- InZrF5 in Cmce: r2SCAN meta-GGA density 4.73 g/cm3, energy relative to the most stable decomposition products 15 meV per atom, cohesive energy 5.20 eV/atom
- LiW3O5N in Cmc2_1, no. 36: r2SCAN+U density 9.54 g/cm3, energy relative to the most stable decomposition products 97 meV per atom
- 10H-SiC in P3m1, no. 156: r2SCAN meta-GGA density 3.22 g/cm3, energy relative to the most stable decomposition products -299 meV per atom, cohesive energy 6.44 eV/atom; vs experiment: SiC (phase not stated): cohesive energy = 1230 kJ/mol; SiC (α (2H), P63mc): density = 3.18 g/cm³ (single crystal, whiskers)
- ScZr4B6C2 in R-3m, no. 166: r2SCAN meta-GGA density 5.73 g/cm3, energy relative to the most stable decomposition products 38 meV per atom, cohesive energy 7.07 eV/atom, density of states at the Fermi level 0.15 per eV per atom
- Li3Y2GaN4 in P-3m1, no. 164: r2SCAN meta-GGA density 4.72 g/cm3, cohesive energy 4.62 eV/atom
- NdRhSe in P6_3/mmc, no. 194: r2SCAN meta-GGA density 8.66 g/cm3, energy relative to the most stable decomposition products 163 meV per atom, density of states at the Fermi level 0.30 per eV per atom
- Sc5MoTcC7 in Amm2: DFT (PBEsol) density 4.94 g/cm3, density of states at the Fermi level 0.27 per eV per atom
- RbCrVO3F3 in P2_1/m, no. 11: r2SCAN+U density 3.90 g/cm3, energy relative to the most stable decomposition products 7 meV per atom
- Sr15LaBi12Br4 in Im-3m, no. 229: DFT-LDA density 6.32 g/cm3, energy relative to the most stable decomposition products 124 meV per atom, density of states at the Fermi level 0.61 per eV per atom
- AlSCl in P2_13, no. 198: r2SCAN meta-GGA density 2.05 g/cm3, energy relative to the most stable decomposition products 24 meV per atom, cohesive energy 4.08 eV/atom; vs experiment: AlSCl (orthorhombic): density = 1.87 g/cm³
- Ca7Si16O39 in R-3, no. 148: r2SCAN meta-GGA density 2.34 g/cm3, energy relative to the most stable decomposition products 82 meV per atom, cohesive energy 6.31 eV/atom
- Rb2Ba4Sn7Sb2O24 in P-1, no. 2: r2SCAN meta-GGA density 5.62 g/cm3, cohesive energy 4.80 eV/atom
- AgHgGaTe3 in Cm: r2SCAN meta-GGA density 6.52 g/cm3, energy relative to the most stable decomposition products 17 meV per atom, cohesive energy 2.44 eV/atom
- CeTiN2 in C2/m, no. 12: r2SCAN meta-GGA density 7.07 g/cm3, energy relative to the most stable decomposition products 40 meV per atom, cohesive energy 6.34 eV/atom, density of states at the Fermi level 0.78 per eV per atom
- Mg5Ni5Sb in P3m1, no. 156: r2SCAN meta-GGA density 5.42 g/cm3, energy relative to the most stable decomposition products 65 meV per atom, cohesive energy 3.30 eV/atom, density of states at the Fermi level 0.43 per eV per atom
- ZnSb2O6 in P-31m, no. 162: r2SCAN meta-GGA density 6.42 g/cm3, energy relative to the most stable decomposition products 79 meV per atom, cohesive energy 4.15 eV/atom; vs experiment: ZnSb2O6 (ordoñezite, P42/mnm): density = 6.635 g/cm³
- RbCuS4 in C2/c, no. 15: r2SCAN meta-GGA density 3.04 g/cm3, energy relative to the most stable decomposition products 15 meV per atom, cohesive energy 3.25 eV/atom
- NiCr2O7 in P-1, no. 2: r2SCAN+U density 2.78 g/cm3, energy relative to the most stable decomposition products 32 meV per atom
- Gd3PtP3 in P63/mmc: r2SCAN meta-GGA density 8.22 g/cm3, energy relative to the most stable decomposition products 11 meV per atom, cohesive energy 5.63 eV/atom, density of states at the Fermi level 0.18 per eV per atom
- ZnBe3Se4 in P-43m: r2SCAN+rVV10 density 4.61 g/cm3, energy relative to the most stable decomposition products 24 meV per atom, cohesive energy 3.91 eV/atom
- La2Cd17 in R-3m, no. 166: r2SCAN meta-GGA density 8.39 g/cm3, energy relative to the most stable decomposition products 3 meV per atom, cohesive energy 1.60 eV/atom, density of states at the Fermi level 0.28 per eV per atom
- wurtsalt ZnZrN2 in P3m1: r2SCAN meta-GGA density 6.24 g/cm3, energy relative to the most stable decomposition products -57 meV per atom, cohesive energy 5.31 eV/atom
- half-Heusler HfOsTe: r2SCAN+rVV10 density 13.32 g/cm3, energy relative to the most stable decomposition products 290 meV per atom, cohesive energy 6.39 eV/atom, density of states at the Fermi level 0.013 per eV per atom
- LiBa3CeMgCd4As7 in R3m, no. 160: r2SCAN meta-GGA density 5.61 g/cm3, energy relative to the most stable decomposition products 24 meV per atom, cohesive energy 3.20 eV/atom